We ran PBEsol on HSE06 geometries on interstitial Pt in diamond cubic Si in Fd-3m (charge +1, spin 1/2, about C2h symmetry, nucleus: Si with 4 Si at 2.32 to 2.58 Å and 1 Pt at 2.39 Å, with the most spin, mean of 2 alike) (remark: probably depends on the cell's size; the isotropic part lacks core polarization) and found that its ²⁹Si isotropic hyperfine coupling constant is -8.50 MHz and its ²⁹Si anisotropic hyperfine parameter b (with A∥ = a + 2b) is -8.04 MHz.
When a N vacancy adjacent to Ti at the Si position in beta-trisilicon tetranitride in P63/m, no. 176 (charge -2, spin 1/2, on the N site with 3 Si at a mean 1.74 Å, about Cs symmetry, nucleus: Si with 4 N at 1.68 to 1.75 Å, 3.29 Å from the atom with the most spin) is calculated with DD-PBE0 on HSE06 geometries (remark: the isotropic part lacks core polarization), the ²⁹Si isotropic hyperfine coupling constant is -26.1 MHz and the ²⁹Si anisotropic hyperfine parameter b (with A∥ = a + 2b) is -1.58 MHz.
We ran r2SCAN on HSE06 geometries on the O interstitial adjacent to the O interstitial in 4H-carborundum in P63mc, no. 186 (4H polytype, charge -1, spin 1/2, about C1 symmetry, nucleus: Si with 4 C at 1.86 to 1.90 Å, 1.86 Å from the atom with the most spin) (remark: this charge is never the stable one; the isotropic part lacks core polarization) and found that its ²⁹Si isotropic hyperfine coupling constant is 16.0 MHz and its ²⁹Si anisotropic hyperfine parameter b (with A∥ = a + 2b) is -1.80 MHz.
We ran r2SCAN on HSE06 geometries on the H interstitial adjacent to C at the Si position in α-quartz silicon(IV) oxide in P3221, no. 154 (charge 0, spin 1/2, about C1 symmetry, nucleus: Si with 4 O at 1.60 to 1.61 Å, 2.93 Å from the atom with the most spin) (remark: this charge is never the stable one; the isotropic part lacks core polarization) and found that its ²⁹Si isotropic hyperfine coupling constant is -16.4 MHz and its ²⁹Si anisotropic hyperfine parameter b (with A∥ = a + 2b) is -2.40 MHz.